Simulation summary

gas-phase reaction PtCp2 → PtCp + Cp; PBE0-D3(BJ); smallest Pt-C interatomic distance to the leaving ligand in the reactant: 2.103 angstrom; maximum Pt-C distance to the leaving ligand in the reactant: 2.766 angstrom; overall Wiberg-Mayer bond order between the leaving ligand and the rest of the complex: 1.18; q$_{Bader}$(leaving ligand) in the reactant: -0.14 e; vertical electronic dissociation energy (unrelaxed fragments): 401 kJ mol⁻¹